Computed values

[r2SCAN+U] Sr2CrO3Cl in P4/nmm: shear modulus = 52 GPa, Young's modulus = 128 GPa
[r²SCAN] B2 YCd in Pm-3m: shear modulus = 32 GPa, Young's modulus = 82 GPa
[r2SCAN+rVV10] PrGeO in R-3m: shear modulus = 54 GPa, Young's modulus = 137 GPa
[r²SCAN] L10-ordered MnGa: shear modulus = 67 GPa, Young's modulus = 165 GPa
[r²SCAN] Tl2Cr3Te6 in C2/m: shear modulus = 15 GPa, Young's modulus = 39 GPa
[r²SCAN] Ra3TiTa4O15 in Pc: shear modulus = 76 GPa, Young's modulus = 192 GPa
[r²SCAN] DyZn5 in P6/mmm: shear modulus = 57 GPa, Young's modulus = 142 GPa
[r²SCAN] BaNi2Ge in Pmmn: shear modulus = 25 GPa, Young's modulus = 66 GPa
[r²SCAN] Cu2HgSnTeS3 in Cm: shear modulus = 23 GPa, Young's modulus = 61 GPa
[r2SCAN+rVV10] CdSbS2Br in C2/m: shear modulus = 22 GPa, Young's modulus = 55 GPa
[r2SCAN+rVV10] stannite CuZn2InSe4: shear modulus = 26 GPa, Young's modulus = 69 GPa
[r²SCAN] Ni2PdSi in P4/mmm: shear modulus = 96 GPa, Young's modulus = 253 GPa